Simulation summary

Mo(110) (clean surface), reaction HfCp2Me2 → C12H15Hf* + H* (by C-H scission; HfCp2Me2 = bis(cyclopentadienyl)dimethylhafnium), surface cell area 1.12 nm² by optB88-vdW//r2SCAN+rVV10 (remark: r2SCAN+rVV10 missed its lab check on barriers; a lower path may exist; other bonds change too; the adsorbed molecule has a nearly broken bond; the saddle may be that of another motion) -> activation energy from the adsorbed state 0.75 eV
a-HfO2 with a surface OH coverage of 6.7 per nm², reaction [C6H5O3P]H* + HfCl4 → [C6H5O3P]HfCl3* + HCl at a full inhibitor layer of phenylphosphonic acid (bound by PhPO3H2 + OH* → PC6H5O3* + H* + H2O; 3.3 per nm²), less one molecule per cell,, 1.19 nm² periodic slab, gas held at 10 Pa by transition-state theory on r2SCAN+rVV10 (remark: not checked against measurements; one patch of a glass that a learned potential made; with estimated vibrations) -> common logarithm of k_des in s⁻¹ for the volatile product at 250 °C 12.7, log10 of the reactive uptake coefficient at 250 °C 0.0
W(110) (clean surface), tetrakis(dimethylamido)hafnium adsorbed on a full inhibitor layer of benzenethiol (bound by PhSH → C6H5S* + ½ H2; 2.0 per nm²), less one molecule per cell,, surface cell area 1.48 nm² by rev-vdW-DF2//r2SCAN+rVV10 (remark: not checked against measurements) -> ΔE_ads for the molecularly adsorbed state (negative = stable) -1.85 eV
bare TiN(100) slab, reaction MoCl5 → MoCl4* + Cl* at a full inhibitor layer of acetone (bound by acetone → C3H5O* + ½ H2; 3.4 per nm²), less one molecule per cell,, surface cell area 1.78 nm² by optB88-vdW//r2SCAN+rVV10 (remark: not checked against measurements; from a constrained structure, not a true saddle) -> apparent activation energy relative to the separated reactants -2.92 eV, activation energy from the adsorbed state 0.88 eV, increase in TS energy caused by the inhibitor, relative to the uninhibited surface, each at its best site 2.15 eV
wurtzite CoO(0001) with 5.7 bridging OH per nm² (a model of cobalt's native oxide), reaction O-H* + SiMe2(NMe2)2 → O-SiMe2(NMe2)* + HNMe2 (SiMe2(NMe2)2 = bis(dimethylamino)dimethylsilane), 1.40 nm² cell, gas at 10 Pa by transition-state theory on HSE06-D3(BJ)//r2SCAN+rVV10 (remark: r2SCAN+rVV10 missed its lab check on sticking probabilities; a lower path may exist; with estimated vibrations) -> base-10 logarithm of the reverse rate coefficient in s⁻¹ at 250 °C -6.1, log10 of the reactive uptake coefficient at 250 °C -11.1
amorphous SiO2 with 4.1 OH per nm², reaction [C4H10O2Si]H* + Ru(EtCp)2 → [C4H10O2Si]Ru(EtCp)* + EtCpH (Ru(EtCp)2 = bis(ethylcyclopentadienyl)ruthenium) at a full inhibitor layer of butyltrihydroxysilane (bound by Si(nBu)(OH)3 + H* → SiC4H11O2* + H2O; 2.8 per nm²), less one molecule per cell,, 1.45 nm² cell, gas at 10 Pa by transition-state theory on rev-vdW-DF2//r2SCAN+rVV10 (remark: not checked against measurements; one patch of a glass that a learned potential made; the separated products may be too high; the slab has a lower form; with estimated vibrations) -> common logarithm of k_des in s⁻¹ for the volatile product at 250 °C 5.3
amorphous Al2O3 slab terminated by 7.2 F per nm², reaction F* + HfCl4 → Cl* + HfFCl3 at a full inhibitor layer of aniline (bound by aniline → aniline*; 0.9 per nm²), 1.11 nm² periodic slab, gas held at 10 Pa by transition-state theory on rev-vdW-DF2//r2SCAN+rVV10 (remark: not checked against measurements; in the adsorbed product the ligand only bridges to the surface; one patch of a glass that a learned potential made; the slab has a lower form; with estimated vibrations) -> base-10 logarithm of the reverse rate coefficient in s⁻¹ at 250 °C 10.2, EA (Arrhenius) for volatile product desorption at 250 °C 0.97 eV, common logarithm of k_des in s⁻¹ for the volatile product at 250 °C 8.4
amorphous Si3N4 with 4.3 NH2 and 4.3 NH per nm², bis(ethylcyclopentadienyl)ruthenium adsorbed on a full inhibitor layer of pinacolborane (bound by HBpin + H* → BC6H12O2* + H2; 1.7 per nm²), less one molecule per cell,, 1.16 nm² cell by transition-state theory on optB88-vdW//r2SCAN+rVV10 (remark: not checked against measurements; one patch of a glass that a learned potential made; the slab has a lower form; with estimated vibrations) -> Arrhenius activation energy for molecular desorption (250 °C) 1.38 eV, base-10 logarithm of the rate constant for desorption of the intact molecule in s⁻¹ at 150 °C 1.8, base-10 logarithm of the rate constant for desorption of the intact molecule in s⁻¹ at 250 °C 5.0, base-10 logarithm of the rate constant for desorption of the intact molecule in s⁻¹ at 350 °C 7.1